Calculated properties

[DFT-r2SCAN] Ti substituting for Si at the coincidence interface of tetragonal MoSi2(110) with Ti-terminated TiN(111), most stable site, one solute atom per 0.71 nm², matched at 4:9 surface cells, rotated by 0.1°, TiN strained by 0.9% and 0.6% (remark: an idealized interface, with no sites tried inside the TiN): distance from the Ti solute to the nearest Si atom = 2.62 Å, distance from the Ti solute to the nearest Mo atom = 2.63 Å, r_min(Ti–Ti) measured from the solute = 2.84 Å, Bader charge of the titanium solute = 1.08 e, Hirshfeld-partitioned magnetic moment of solute Ti = 0.00 μ_B, Voronoi volume V_V of solute Ti = 14.7 Å^3